1. Au5Ag6Sb (No. 71): r2SCAN ε1 at 633 nm -18, imaginary permittivity ε″ at 633 nm 14
2. PdIrRhTa (No. 47): r2SCAN N(EF) 0.75 per eV per atom